Relaxed structures from a DFT study of Sc on Si's site next to interstitial O in SiC (P63mc)

They can include metastable forms and reference structures, such as a clean host or a free molecule. Learned potentials proposed many of the starting structures, and made any amorphous part.

A periodic cell (C200OScSi199, charge +1, net moment 2 μB), relaxed in r2SCAN:
401
Lattice="15.3894 0 0 -7.6947 13.3276 0 0 0 20.1543" pbc="T T T"
Si 6.158 0.004 0.035
Si 9.232 10.662 -0.001
C 3.061 0.005 1.877
C 9.263 0.009 1.865
C 12.321 0.004 1.881
C 15.386 0.003 1.882
C -1.537 2.668 1.886
C 1.536 2.668 1.886
C 4.593 2.688 1.862
C 7.721 2.692 1.861
C 10.779 2.67 1.885
C -3.075 5.332 1.886
C -0.001 5.331 1.887
C 3.071 5.336 1.882
C 6.155 5.335 1.886
C 9.243 5.34 1.88
C -4.616 7.994 1.882
C -1.539 7.994 1.887
C 1.539 7.991 1.883
C 4.615 7.997 1.887
C 7.694 7.997 1.886
C -3.082 10.647 1.877
C 0.004 10.636 1.865
C 3.079 10.661 1.888
C 6.155 10.662 1.886
C 9.231 10.661 1.889
C 6.164 0.01 2.011
Si -0.002 1.777 2.517
Si 3.07 1.777 2.512
Si 9.245 1.782 2.506
Si 12.318 1.779 2.515
Si 6.158 1.883 2.464
Si -1.538 4.443 2.517
Si 1.536 4.444 2.517
Si 10.778 4.448 2.515
Si 4.607 4.462 2.512
Si 7.706 4.468 2.507
Si -3.078 7.107 2.517
Si -0.001 7.106 2.518
Si 3.076 7.109 2.515
Si 6.155 7.113 2.516
Si 9.235 7.113 2.513
Si -4.626 9.762 2.521
Si -1.542 9.768 2.515
Si 1.547 9.759 2.518
Si 4.619 9.773 2.517
Si 7.692 9.773 2.517
Si -6.172 12.438 2.52
Si -3.148 12.4 2.527
Si 0.089 12.39 2.489
Si 3.101 12.438 2.512
Si 6.159 12.439 2.514
C 6.155 2.15 4.31
C 0.263 12.278 4.328
C -0.003 1.776 4.415
C 3.076 1.771 4.414
C 9.237 1.777 4.412
C 12.319 1.779 4.414
C -1.538 4.442 4.415
C 1.534 4.441 4.415
C 10.779 4.446 4.414
C 4.594 4.489 4.411
C 7.72 4.502 4.403
C -3.08 7.105 4.415
C -0.002 7.103 4.416
C 3.079 7.107 4.411
C 6.153 7.115 4.413
C 9.23 7.113 4.407
C -4.644 9.734 4.413
C 1.564 9.728 4.415
C -1.544 9.771 4.415
C 4.619 9.769 4.413
C 7.686 9.769 4.412
C -3.268 12.324 4.378
C -6.203 12.435 4.413
C 3.136 12.435 4.407
C 6.158 12.434 4.408
Sc 6.222 0.066 4.637
Si 12.342 0.003 5.038
Si -1.534 2.669 5.04
Si 1.531 2.665 5.039
Si 4.572 2.721 5.045
Si 7.75 2.749 5.046
Si 10.79 2.673 5.04
Si -3.071 5.333 5.04
Si -0.003 5.329 5.039
Si 3.058 5.346 5.043
Si 6.154 5.347 5.037
Si 9.258 5.358 5.04
Si -1.542 7.991 5.038
Si 1.542 7.975 5.042
Si 4.614 7.997 5.038
Si 7.691 7.998 5.036
Si 10.764 7.982 5.039
Si -3.119 10.624 5.038
Si 0.026 10.611 5.034
Si 3.086 10.654 5.035
Si 6.153 10.66 5.036
Si 9.22 10.653 5.034
Si -4.669 13.304 5.039
Si 1.617 13.317 5.035
Si 7.676 13.325 5.038
O 6.84 0.439 6.537
C 9.358 0.014 6.931
C 12.349 0 6.927
C -1.528 2.669 6.931
C 1.537 2.663 6.931
C 4.623 2.651 6.931
C 10.802 2.682 6.933
C 7.778 2.775 6.934
C -3.069 5.338 6.931
C 0.003 5.332 6.93
C 3.075 5.33 6.931
C 6.155 5.327 6.926
C 9.255 5.368 6.928
C -1.541 7.996 6.931
C 1.538 7.992 6.931
C 4.612 7.994 6.927
C 7.685 7.992 6.926
C 10.757 7.979 6.929
C -3.145 10.586 6.933
C 9.208 10.647 6.926
C -0.005 10.672 6.928
C 3.073 10.663 6.927
C 6.146 10.656 6.926
C -4.724 13.306 6.933
C 7.668 13.322 6.928
C -1.937 13.1 7.051
Si 1.481 0.884 7.567
Si 4.425 0.903 7.602
Si 10.859 0.902 7.569
Si 13.859 0.892 7.566
Si 7.994 1.063 7.575
Si 0.003 3.559 7.563
Si 3.07 3.56 7.566
Si 6.171 3.556 7.569
Si 9.296 3.627 7.572
Si 12.334 3.567 7.563
Si -1.532 6.22 7.563
Si 1.537 6.218 7.567
Si 4.615 6.219 7.56
Si 7.696 6.223 7.56
Si 10.783 6.228 7.567
Si -3.107 8.841 7.567
Si 0.003 8.876 7.564
Si 3.076 8.884 7.559
Si 6.15 8.882 7.558
Si 9.222 8.874 7.56
Si -1.61 11.382 7.599
Si -4.658 11.526 7.568
Si 4.618 11.55 7.56
Si 7.679 11.546 7.56
Si 1.546 11.561 7.568
C 7.701 0.893 9.406
C 1.523 0.888 9.462
C 4.58 0.895 9.478
C 10.785 0.895 9.46
C 13.85 0.891 9.461
C 0.001 3.556 9.457
C 3.074 3.555 9.458
C 6.154 3.551 9.458
C 9.247 3.563 9.462
C 12.319 3.558 9.458
C -1.537 6.219 9.457
C 1.539 6.219 9.459
C 4.616 6.218 9.454
C 7.694 6.217 9.455
C 10.775 6.219 9.461
C -3.086 8.872 9.462
C -0.001 8.881 9.457
C 3.076 8.885 9.454
C 6.152 8.883 9.454
C 9.229 8.88 9.457
C -4.627 11.545 9.463
C -1.551 11.516 9.476
C 7.688 11.549 9.457
C 1.534 11.551 9.458
C 4.614 11.552 9.455
Si -1.553 13.32 10.04
Si 12.317 -0.001 10.087
Si -1.536 2.667 10.084
Si 1.533 2.665 10.084
Si 4.607 2.673 10.091
Si 7.698 2.679 10.078
Si 10.784 2.672 10.088
Si -3.074 5.333 10.084
Si 0 5.331 10.083
Si 3.076 5.333 10.082
Si 6.154 5.333 10.081
Si 9.237 5.338 10.088
Si -1.541 7.992 10.084
Si 1.54 7.995 10.082
Si 4.615 7.996 10.079
Si 7.69 7.995 10.08
Si 10.766 7.992 10.087
Si -3.097 10.644 10.096
Si 0.002 10.65 10.091
Si 3.078 10.66 10.08
Si 6.151 10.66 10.08
Si 9.222 10.656 10.084
Si -4.644 13.319 10.097
Si 1.551 13.323 10.078
Si 7.686 13.324 10.087
C 6.158 0.002 11.939
C 9.232 0.003 11.961
C 12.312 -0.001 11.972
C -1.538 2.666 11.97
C 1.538 2.665 11.97
C 4.615 2.667 11.972
C 7.696 2.663 11.961
C 10.775 2.667 11.971
C -3.077 5.332 11.97
C 0 5.331 11.969
C 3.077 5.331 11.969
C 6.154 5.33 11.967
C 9.233 5.333 11.972
C -1.54 7.997 11.97
C 1.538 7.997 11.969
C 4.615 7.996 11.967
C 7.692 7.995 11.968
C 10.769 7.996 11.973
C -3.084 10.658 11.976
C 0 10.66 11.972
C 3.076 10.662 11.967
C 6.152 10.661 11.968
C 9.228 10.66 11.972
C -4.625 13.325 11.977
C 7.691 13.325 11.973
Si -0.001 1.776 12.601
Si 3.075 1.777 12.602
Si 6.155 1.775 12.591
Si 9.236 1.779 12.597
Si 12.314 1.777 12.601
Si -1.539 4.443 12.601
Si 1.538 4.443 12.6
Si 4.616 4.444 12.602
Si 7.694 4.443 12.598
Si 10.774 4.445 12.601
Si -3.08 7.108 12.601
Si -0.001 7.108 12.6
Si 3.077 7.108 12.599
Si 6.154 7.108 12.599
Si 9.23 7.109 12.603
Si -4.623 9.771 12.606
Si -1.541 9.772 12.602
Si 1.539 9.772 12.602
Si 4.615 9.773 12.599
Si 7.69 9.772 12.601
Si -6.162 12.435 12.606
Si -3.079 12.439 12.593
Si -0.002 12.44 12.591
Si 3.077 12.439 12.598
Si 6.154 12.436 12.603
C -0.001 1.776 14.494
C 3.077 1.777 14.495
C 6.156 1.775 14.488
C 9.234 1.778 14.49
C 12.312 1.777 14.493
C -1.539 4.443 14.494
C 1.538 4.443 14.493
C 4.616 4.442 14.495
C 7.694 4.441 14.492
C 10.773 4.444 14.493
C -3.079 7.109 14.494
C -0.001 7.108 14.493
C 3.077 7.108 14.492
C 6.154 7.108 14.493
C 9.232 7.109 14.495
C -4.618 9.775 14.499
C -1.54 9.774 14.495
C 1.537 9.774 14.495
C 4.615 9.774 14.493
C 7.693 9.773 14.495
C -6.157 12.438 14.499
C -3.076 12.441 14.489
C -0.002 12.441 14.488
C 3.075 12.44 14.492
C 6.155 12.438 14.495
Si 3.079 0 15.117
Si 6.156 0.001 15.115
Si 9.232 0.001 15.114
Si 12.311 0 15.115
Si 15.388 0 15.117
Si -1.539 2.666 15.116
Si 1.537 2.666 15.115
Si 4.617 2.664 15.115
Si 7.695 2.664 15.114
Si 10.774 2.667 15.113
Si -3.078 5.332 15.116
Si -0.001 5.331 15.115
Si 3.077 5.332 15.115
Si 6.155 5.332 15.115
Si 9.233 5.332 15.114
Si -4.618 7.997 15.117
Si -1.54 7.996 15.115
Si 1.538 7.996 15.115
Si 4.616 7.997 15.115
Si 7.693 7.997 15.117
Si -3.078 10.664 15.117
Si -0.002 10.664 15.116
Si 3.077 10.662 15.115
Si 6.154 10.662 15.117
Si 9.231 10.661 15.119
C 0 0 17.005
C 3.08 0.001 17.008
C 6.156 0.001 17.006
C 9.232 0.002 17.006
C 12.312 0 17.002
C -1.539 2.667 17.003
C 1.538 2.666 17.002
C 4.617 2.664 17.007
C 7.695 2.664 17.006
C 10.774 2.667 17
C -3.077 5.332 17.003
C 0 5.332 17.003
C 3.078 5.332 17.002
C 6.156 5.332 17.003
C 9.234 5.333 17.002
C -4.617 7.998 17.004
C -1.54 7.997 17.002
C 1.539 7.997 17.002
C 4.616 7.997 17.004
C 7.694 7.997 17.005
C -6.157 10.662 17.007
C -3.076 10.665 17.009
C -0.002 10.665 17.008
C 3.078 10.663 17.003
C 6.155 10.662 17.005
Si 1.538 0.89 17.632
Si 4.62 0.886 17.64
Si 7.692 0.887 17.638
Si 10.775 0.891 17.628
Si 13.851 0.89 17.632
Si -0.001 3.555 17.633
Si 3.075 3.556 17.628
Si 6.156 3.557 17.63
Si 9.237 3.556 17.627
Si 12.313 3.556 17.632
Si -1.539 6.22 17.633
Si 1.538 6.22 17.631
Si 4.616 6.221 17.632
Si 7.695 6.221 17.632
Si 10.774 6.221 17.631
Si -3.077 8.885 17.632
Si -0.001 8.883 17.629
Si 3.078 8.886 17.633
Si 6.155 8.886 17.634
Si 9.233 8.885 17.635
Si -4.619 11.55 17.635
Si -1.539 11.557 17.641
Si 1.54 11.551 17.632
Si 4.617 11.551 17.633
Si 7.694 11.551 17.635
C 1.537 0.891 19.525
C 4.622 0.887 19.548
C 7.693 0.888 19.545
C 10.779 0.894 19.521
C 13.852 0.891 19.526
C 0 3.556 19.528
C 3.072 3.558 19.521
C 6.156 3.557 19.525
C 9.242 3.559 19.52
C 12.314 3.556 19.528
C -1.538 6.22 19.528
C 1.537 6.22 19.526
C 4.616 6.221 19.528
C 7.696 6.221 19.528
C 10.776 6.221 19.525
C -3.077 8.884 19.526
C -0.001 8.881 19.522
C 3.077 8.886 19.529
C 6.155 8.886 19.53
C 9.234 8.886 19.53
C -4.618 11.551 19.531
C -1.539 11.559 19.55
C 1.54 11.551 19.527
C 4.617 11.552 19.529
C 7.694 11.551 19.53
Si -0.001 0.002 20.149
Si 3.07 0.001 20.148
Si 9.247 0.004 20.137
Si 12.316 0.002 20.146
Si 1.536 2.667 20.149
Si 4.608 2.675 20.133
Si 7.705 2.677 20.132
Si 10.778 2.669 20.147
Si 3.075 5.334 20.146
Si 6.156 5.335 20.148
Si 9.238 5.336 20.145
Si -4.616 7.997 20.149
Si -1.539 7.995 20.15
Si 1.539 7.995 20.148
Si -3.082 10.657 20.149
Si 0.003 10.653 20.139
Si -1.538 2.667 20.15
Si -3.076 5.333 20.15
Si 0 5.332 20.151
Si 4.616 7.998 20.151
Si 7.694 7.998 20.151
Si 3.079 10.662 20.15
Si 6.155 10.663 20.151

A periodic cell (C200OScSi199, net moment 1 μB), relaxed in r2SCAN:
401
Lattice="15.3894 0 0 -7.6947 13.3276 0 0 0 20.1543" pbc="T T T"
Si 6.156 0.001 0.044
Si 6.156 5.331 -0.001
Si 4.616 7.996 -0.001
Si 7.694 7.996 -0.001
Si 3.077 10.663 -0.001
Si 6.155 10.662 -0.001
Si 9.232 10.662 0
C 3.058 0.004 1.872
C 9.26 0.01 1.863
C 12.32 0.004 1.88
C 15.385 0.003 1.881
C -1.536 2.668 1.886
C 1.537 2.667 1.886
C 4.6 2.68 1.866
C 7.716 2.684 1.863
C 10.78 2.67 1.884
C -3.075 5.333 1.886
C 0 5.332 1.887
C 3.074 5.334 1.884
C 6.155 5.332 1.889
C 9.241 5.336 1.88
C -1.539 7.995 1.886
C 1.539 7.992 1.884
C 4.615 7.996 1.888
C 7.693 7.996 1.886
C 10.772 7.992 1.881
C -3.085 10.643 1.872
C 0.004 10.641 1.866
C 3.078 10.662 1.889
C 6.154 10.662 1.886
C 9.23 10.66 1.888
C 6.158 0.002 1.985
Si 0 1.778 2.517
Si 3.077 1.776 2.513
Si 9.241 1.781 2.508
Si 12.317 1.779 2.516
Si 6.161 1.861 2.505
Si -1.537 4.444 2.517
Si 1.538 4.443 2.517
Si 10.777 4.447 2.516
Si 4.61 4.45 2.52
Si 7.705 4.456 2.516
Si -3.078 7.108 2.517
Si 0 7.108 2.517
Si 3.075 7.107 2.517
Si 6.154 7.108 2.518
Si 9.235 7.109 2.514
Si -4.625 9.762 2.519
Si -1.54 9.774 2.513
Si 1.542 9.764 2.52
Si 4.616 9.773 2.518
Si 7.691 9.772 2.517
Si -6.17 12.439 2.519
Si -3.142 12.402 2.521
Si 0.075 12.402 2.505
Si 3.095 12.442 2.516
Si 6.157 12.44 2.514
C 6.169 2.059 4.325
C 0.25 12.31 4.325
C -0.001 1.777 4.414
C 3.08 1.771 4.413
C 9.244 1.783 4.41
C 12.322 1.781 4.414
C -1.536 4.445 4.415
C 1.536 4.443 4.415
C 4.591 4.482 4.418
C 7.727 4.498 4.409
C 10.781 4.45 4.414
C -3.078 7.108 4.414
C -0.001 7.106 4.415
C 3.076 7.108 4.413
C 6.152 7.111 4.414
C 9.23 7.112 4.408
C -4.651 9.726 4.412
C 1.559 9.732 4.418
C -1.544 9.779 4.413
C 4.617 9.769 4.414
C 7.682 9.767 4.412
C -3.307 12.307 4.358
C -6.214 12.434 4.412
C 3.142 12.44 4.409
C 6.158 12.435 4.408
Sc 6.179 0.014 4.744
Si 12.341 0.002 5.034
Si -1.533 2.67 5.037
Si 1.54 2.664 5.035
Si 4.614 2.704 5.019
Si 7.721 2.732 5.018
Si 10.786 2.673 5.035
Si -3.071 5.335 5.037
Si 0 5.331 5.036
Si 3.068 5.345 5.037
Si 6.156 5.337 5.031
Si 9.25 5.356 5.034
Si -1.54 7.999 5.035
Si 1.546 7.982 5.037
Si 4.614 7.995 5.035
Si 7.69 7.994 5.033
Si 10.76 7.979 5.036
Si -3.129 10.623 5.028
Si 0.032 10.641 5.019
Si 3.083 10.66 5.031
Si 6.151 10.66 5.033
Si 9.217 10.653 5.03
Si -4.677 13.303 5.028
Si 1.61 13.317 5.018
Si 7.672 13.326 5.036
O 6.846 0.399 6.62
C 9.366 0.02 6.928
C 12.354 0.001 6.927
C -1.526 2.67 6.93
C 1.539 2.664 6.93
C 4.626 2.65 6.925
C 10.804 2.684 6.931
C 7.778 2.77 6.928
C -3.068 5.34 6.93
C 0.004 5.334 6.929
C 3.076 5.332 6.929
C 6.156 5.324 6.926
C 9.256 5.368 6.927
C -1.541 7.998 6.93
C 1.539 7.995 6.929
C 4.612 7.994 6.926
C 7.684 7.991 6.925
C 10.755 7.976 6.928
C -3.153 10.578 6.93
C 9.206 10.646 6.925
C -0.009 10.678 6.925
C 3.072 10.666 6.926
C 6.145 10.656 6.925
C -4.727 13.305 6.93
C 7.667 13.323 6.928
C -1.952 13.09 7.107
Si 1.481 0.885 7.563
Si 4.415 0.911 7.606
Si 10.862 0.904 7.563
Si 13.86 0.893 7.564
Si 8.008 1.07 7.586
Si 6.174 3.55 7.563
Si 0.006 3.56 7.559
Si 3.077 3.559 7.557
Si 9.291 3.624 7.563
Si 12.335 3.568 7.56
Si -1.531 6.222 7.559
Si 1.54 6.22 7.562
Si 4.617 6.218 7.556
Si 7.696 6.22 7.556
Si 10.781 6.226 7.564
Si -3.111 8.837 7.563
Si 0.004 8.882 7.557
Si 3.076 8.887 7.556
Si 6.149 8.882 7.555
Si 9.221 8.873 7.557
Si -1.621 11.365 7.606
Si -4.659 11.526 7.564
Si 7.678 11.546 7.557
Si 1.544 11.569 7.563
Si 4.617 11.552 7.556
C 7.707 0.896 9.418
C 1.523 0.889 9.461
C 4.577 0.898 9.484
C 10.787 0.896 9.46
C 13.851 0.892 9.46
C 6.155 3.55 9.458
C 0.002 3.557 9.456
C 3.075 3.556 9.455
C 9.247 3.564 9.46
C 12.32 3.559 9.457
C -1.536 6.22 9.456
C 1.54 6.22 9.457
C 4.617 6.218 9.453
C 7.695 6.217 9.455
C 10.776 6.219 9.46
C -3.086 8.872 9.461
C 0 8.882 9.455
C 3.076 8.886 9.453
C 6.153 8.884 9.453
C 9.229 8.88 9.456
C -4.627 11.545 9.462
C -1.551 11.512 9.484
C 7.688 11.549 9.456
C 1.535 11.553 9.458
C 4.614 11.553 9.455
Si -1.551 13.321 10.039
Si 12.318 0.001 10.085
Si -1.535 2.668 10.081
Si 1.535 2.666 10.081
Si 4.608 2.676 10.091
Si 7.7 2.68 10.08
Si 10.785 2.673 10.084
Si -3.074 5.334 10.081
Si 0.002 5.332 10.08
Si 3.077 5.333 10.079
Si 6.155 5.332 10.078
Si 9.237 5.337 10.085
Si -1.54 7.993 10.081
Si 1.54 7.996 10.079
Si 4.615 7.996 10.076
Si 7.69 7.994 10.078
Si 10.766 7.991 10.085
Si -3.098 10.643 10.097
Si 0.004 10.65 10.091
Si 3.078 10.662 10.078
Si 6.151 10.66 10.078
Si 9.223 10.656 10.082
Si -4.644 13.32 10.097
Si 1.554 13.325 10.08
Si 7.686 13.325 10.085
C 6.158 0.002 11.94
C 9.234 0.003 11.963
C 12.312 -0.001 11.971
C -1.537 2.667 11.969
C 1.539 2.666 11.969
C 4.615 2.668 11.974
C 7.698 2.665 11.963
C 10.776 2.668 11.97
C -3.076 5.333 11.969
C 0 5.332 11.968
C 3.078 5.331 11.968
C 6.155 5.33 11.967
C 9.233 5.333 11.971
C -1.539 7.997 11.969
C 1.539 7.997 11.968
C 4.615 7.996 11.966
C 7.692 7.995 11.967
C 10.769 7.996 11.972
C -3.085 10.657 11.977
C 0.001 10.66 11.974
C 3.076 10.662 11.967
C 6.153 10.661 11.967
C 9.228 10.659 11.971
C -4.625 13.324 11.977
C 7.692 13.325 11.973
Si 0 1.776 12.6
Si 3.075 1.777 12.602
Si 6.156 1.776 12.592
Si 9.237 1.779 12.598
Si 12.314 1.778 12.6
Si -1.538 4.444 12.599
Si 1.539 4.443 12.599
Si 4.616 4.445 12.602
Si 7.694 4.444 12.599
Si 10.774 4.445 12.6
Si -3.079 7.109 12.6
Si 0 7.108 12.599
Si 3.077 7.108 12.598
Si 6.154 7.108 12.598
Si 9.23 7.109 12.602
Si -4.624 9.771 12.606
Si -1.541 9.772 12.602
Si 1.54 9.773 12.602
Si 4.615 9.773 12.598
Si 7.69 9.771 12.6
Si -6.162 12.435 12.606
Si -3.078 12.439 12.593
Si -0.001 12.441 12.592
Si 3.079 12.439 12.599
Si 6.154 12.437 12.602
C 0 1.776 14.493
C 3.077 1.777 14.494
C 6.156 1.775 14.488
C 9.234 1.778 14.491
C 12.313 1.777 14.493
C -1.539 4.443 14.493
C 1.539 4.443 14.492
C 4.617 4.442 14.495
C 7.694 4.441 14.492
C 10.773 4.444 14.493
C -3.079 7.109 14.493
C 0 7.108 14.492
C 3.077 7.108 14.492
C 6.154 7.108 14.492
C 9.232 7.109 14.494
C -4.619 9.774 14.498
C -1.54 9.774 14.494
C 1.538 9.774 14.495
C 4.615 9.773 14.492
C 7.692 9.773 14.494
C -6.157 12.438 14.498
C -3.076 12.441 14.489
C -0.002 12.441 14.488
C 3.076 12.44 14.492
C 6.155 12.438 14.494
Si 3.079 0 15.118
Si 6.156 0.001 15.116
Si 9.232 0.001 15.116
Si 12.311 0 15.115
Si 15.388 -0.001 15.118
Si -1.538 2.666 15.116
Si 1.538 2.666 15.116
Si 4.617 2.664 15.117
Si 7.695 2.664 15.116
Si 10.774 2.667 15.114
Si -3.077 5.332 15.116
Si 0 5.332 15.116
Si 3.077 5.332 15.116
Si 6.155 5.331 15.117
Si 9.233 5.332 15.115
Si -1.539 7.996 15.116
Si 1.539 7.996 15.116
Si 4.616 7.996 15.116
Si 7.693 7.996 15.118
Si 10.771 7.996 15.118
Si -3.078 10.663 15.118
Si -0.002 10.664 15.117
Si 3.077 10.662 15.117
Si 6.154 10.661 15.118
Si 9.231 10.661 15.12
C -0.001 0 17.004
C 3.08 0 17.007
C 6.156 0 17.005
C 9.232 0.002 17.005
C 12.312 0 17.002
C -1.538 2.666 17.002
C 1.538 2.666 17.001
C 4.617 2.663 17.006
C 7.695 2.664 17.005
C 10.774 2.667 16.999
C -3.077 5.332 17.002
C 0 5.332 17.003
C 3.078 5.332 17.002
C 6.156 5.332 17.003
C 9.233 5.332 17.002
C -4.618 7.997 17.004
C -1.539 7.996 17.001
C 1.539 7.997 17.002
C 4.616 7.997 17.004
C 7.694 7.997 17.005
C -3.077 10.664 17.007
C -0.002 10.664 17.006
C 3.078 10.662 17.003
C 6.155 10.662 17.005
C 9.232 10.662 17.006
Si 1.538 0.89 17.632
Si 4.62 0.886 17.643
Si 7.691 0.887 17.642
Si 10.775 0.891 17.63
Si 13.851 0.89 17.633
Si 0 3.555 17.634
Si 3.076 3.555 17.631
Si 6.156 3.555 17.634
Si 9.236 3.555 17.63
Si 12.313 3.555 17.633
Si -1.538 6.22 17.634
Si 1.539 6.22 17.634
Si 4.617 6.22 17.635
Si 7.695 6.219 17.635
Si 10.773 6.22 17.633
Si -3.078 8.884 17.632
Si 0 8.884 17.631
Si 3.078 8.885 17.635
Si 6.155 8.885 17.636
Si 9.233 8.885 17.636
Si -4.618 11.55 17.636
Si -1.539 11.556 17.643
Si 1.54 11.551 17.634
Si 4.616 11.551 17.635
Si 7.694 11.551 17.636
C 1.536 0.891 19.523
C 4.621 0.886 19.544
C 7.691 0.887 19.542
C 10.779 0.893 19.519
C 13.851 0.891 19.525
C 0 3.556 19.528
C 3.074 3.557 19.521
C 6.156 3.555 19.526
C 9.24 3.557 19.519
C 12.315 3.556 19.527
C -1.538 6.219 19.528
C 1.538 6.22 19.527
C 4.617 6.22 19.529
C 7.695 6.219 19.529
C 10.775 6.22 19.525
C -3.077 8.882 19.523
C 0 8.881 19.521
C 3.078 8.885 19.529
C 6.155 8.885 19.53
C 9.233 8.884 19.53
C -4.619 11.55 19.528
C -1.539 11.556 19.544
C 1.54 11.551 19.526
C 4.616 11.552 19.529
C 7.694 11.551 19.53
Si -0.001 0.002 20.15
Si 3.071 0.001 20.148
Si 9.244 0.004 20.143
Si 12.314 0.003 20.148
Si 4.611 2.672 20.145
Si 7.703 2.673 20.143
Si 10.777 2.668 20.149
Si 9.237 5.332 20.148
Si -4.616 7.995 20.15
Si -3.08 10.656 20.148
Si 0.002 10.654 20.145
Si -1.537 2.667 20.151
Si 1.538 2.667 20.151
Si -3.076 5.332 20.151
Si 0 5.332 20.152
Si 3.076 5.332 20.151
Si -1.539 7.996 20.151
Si 1.538 7.995 20.151
